{"formula": "Ca5Ni4", "sg": "C2/m", "xc": "r²SCAN", "reflection dip wavelength λ_dip [nm]": 540, "dip reflectivity R_dip [%]": 50}